Simulation summary

Compound  Space group  System  Theory  Remark  Result  measured
VGeSn(0 1 0) surface  Fdd2  4.5 Å thick film  PBEsol  -  surface energy γ 1.13 J/m2  -
In3PSb2  P3m1  -  PBE+D3(BJ)  doubtful  density of states N(E) averaged over approximately EF ± 0.4 eV 0.065 states/eV per atom  -
2H-aluminum phosphide(10-10) surface  -  16.7 Å thick film  MS2  doubtful: it includes the strain energy of another functional's geometry  surface energy γ 0.94 J/m2  -
K2NaNb3O9  P3m1  neutral oxygen vacancy (site 3 of 3), 30-atom supercell, referenced to the pure elements  PBE  -  formation enthalpy 4.85 eV  -
Al4NAs2Sb  Pmm2  Si substituting for As (site 1 of 2), 1 in 8  PBEsol  -  density of states N(E) averaged over approximately EF ± 0.4 eV 0.136 states/eV per atom  -
SnGe5Si10  P1  -  GFN1-xTB (tight binding)  -  G_VRH 39.04 GPa; Young's modulus E in the Hill approximation 100.4 GPa; highest zone-center phonon frequency of the computed cell 437.8 cm⁻¹; alloy formation enthalpy from the Cm parent compounds Sn3Si5 and Ge3Si5 -33.97 meV atom⁻¹; Poisson's ratio (Voigt–Reuss–Hill average) 0.286; hardness (Vickers, empirical estimate) 5.895 GPa  -
L12 Pd3Fe  Pm-3m  (111) surface, 9.0 Å film  LDA (VWN)  -  density of states N(E) averaged over approximately EF ± 0.2 eV 0.944 states/eV per atom; spin polarization near the Fermi level -49.30 %; maximum atom-resolved spin moment 3.283 Bohr magnetons  -
LiNbO3-type manganese titanate  -  substitutional silver on the manganese site, sublattice concentration 1/8  PBEsol  -  a-axis lattice constant 5.117 Å; c lattice constant 13.83 Å; ⟨dNN⟩ (dopant site, 6-fold coordination) 2.381 Å; change in average atomic volume 0.781 %  -
La2Mg3Cd5  Amm2  -  PET-MAD-S 1.6 (machine-learned potential)  -  θD from elastic constants 183.6 K  -
face-centered cubic iridium(0 0 1) surface  -  21.1 Å thick film  revPBE  -  surface energy γ 2.61 J/m2  -
BiSbTe3  R3m  sheet, 3 layers  PBE+D3(BJ)  doubtful  ionisation energy 4.80 eV  -
MnBi2Te4  R-3m  sheet, 2 layers  PBE+U  -  electron affinity 3.98 eV  -
ordered MgI1.75Br0.25  P3m1  -  PBE+D3(BJ)  -  CBM effective mass 0.57 mₑ  -
triniobium octachloride  P-3m1  2D form, 3 layers thick  LDA  -  vacuum work function 4.85 eV  -
Ca2SnGe  Amm2  (010) surface, 9.3 Å film  LDA  doubtful: it includes the strain energy of another functional's geometry  surface energy γ 1.02 J/m2  -
fcc palladium(1 1 1) surface  -  11.4 Å thick film  PBE  -  surface energy γ 1.33 J/m2  Pd (fcc, Fm-3m): mean surface energy 2.1 J/m²